Calculated properties

compound & case & theory & remark & O K-edge XAS onset shift vs. the same atom in the defect-free structure [eV] & change in oxygen K-edge X-ray absorption centroid energy from that of the same atom without the defect [eV] \\
\hline
amorphous In-Ga-Zn-O (In:Ga:Zn = 5:1:6) & O atom (of a hydroxyl; neighbours Zn at 1.96 Å (which has 4 O), Zn at 1.99 Å (4 O), In at 2.18 Å (4 O); H at 1.008 Å; 1.01 Å from the defect) at interstitial H (charge +1; as a hydroxyl; nearest metals Zn at 2.4 Å, Zn at 2.4 Å, In at 2.6 Å, Ga at 2.7 Å and In at 2.9 Å) & LAK with a full core hole on r2SCAN geometries & such values missed their lab check; a learned potential made the glass & 2.28 & 1.10 \\